Simulation summary

[r²SCAN+rVV10] TiV2Si6 (C222), chromium-on-vanadium substitution (Cr_V), on 1 of 8 sublattice sites: D(E) averaged from about 0.4 eV below to about 0.4 eV above E_F = 0.362 states/eV per atom